DFT results

Si atom jump along Si(1+)–O–Si(3+) (across 29, θ(Si–O–Si) = 144°) in Si(110)/SiO2 interface model C at a strain of +3.2%
functional: HSE06 (CP2K, on relaxed structures, arrangements: 3, auxiliary basis: admm-tz2p)
energy change in the hop: 0.830 eV